First-principles data

Crystal; Symmetry; Theory; Result
triclinic V(C₄O₄)(OH)·3H₂O; P1̄; r2SCAN+U+rVV10; "hole mass mh at 10 degrees from [101̄] 2.4 m_e; hole mass mh at 12 degrees from [111] 7.3 m_e; hole mass mh at 18 degrees from [11̄0] 35 m_e"
Ti2CrPt; P4/mmm; r2SCAN meta-GGA; "position of the reflectivity dip 520 nm; reflectivity at the dip 52 %"
monoclinic CoNi₈Rh₄; C2/m; r2SCAN meta-GGA; "elastic stiffness C44 148 GPa; elastic stiffness C55 94.6 GPa; elastic stiffness C66 137 GPa; elastic stiffness C15 30.2 GPa; elastic stiffness C25 10.9 GPa; elastic stiffness C35 -35.7 GPa"
tetragonal Mg₄IrPd₃; P4/mmm; r2SCAN meta-GGA; "occupation n_5d per Ir atom 8.7; mean energy of the filled iridium 5d states measured from the Fermi level -2.19 eV; occupation n_4d per Pd atom 9.6; mean energy of the filled palladium 4d states measured from the Fermi level -3.27 eV"
orthorhombic Ba₂AlSbTe₅; Pnma; r2SCAN+rVV10; "nearest-neighbour bond length d(Al–Te) 2.57 Å; nearest-neighbour bond length d(Sb–Te) 2.80 Å; nearest-neighbour bond length d(Ba–Te) 3.59 Å"
MgTiN2; R-3m; r2SCAN meta-GGA; r²SCAN bandgap excluding SOC 0.64 eV
Y6C2AsS3; C2/m; r2SCAN meta-GGA; "mean Bader atomic volume of yttrium 14.7 Å3; mean Bader atomic volume of carbon 21.9 Å3; mean Bader atomic volume of arsenic 29.7 Å3; mean Bader atomic volume of sulfur 27.6 Å3"
Cu6Zn8Si; R-3; r2SCAN meta-GGA; density of states at the Fermi level 0.25 per eV per atom
tetragonal CaAgCl₄; I4₁md; HSE06 hybrid DFT; "maximum absolute local magnetic moment on Ag (atomic-sphere integration) 0.42 Bohr magnetons; maximum absolute local magnetic moment on Cl (atomic-sphere integration) 0.16 Bohr magnetons"
Rb4La3PaTe8; R-3m; r2SCAN+rVV10; "mean Bader atomic volume of rubidium 30.0 Å3; mean Bader atomic volume of lanthanum 24.1 Å3; mean Bader atomic volume of protactinium 25.1 Å3; mean Bader atomic volume of tellurium 52.5 Å3"
V2Ir3Ga; P4/mmm; r2SCAN meta-GGA; net magnetization 0.00 μB/atom
Eu2CdZn; P4/mmm; r2SCAN meta-GGA; "real dielectric function ε1(633 nm) -3.1; imaginary part of the dielectric constant at a wavelength of 633 nm 10"